Within mTASK, an atomically thin sheet of trigonal Mn2MgO8 (#164) (2 layers) is found to have an ionization potential of 8.86 eV.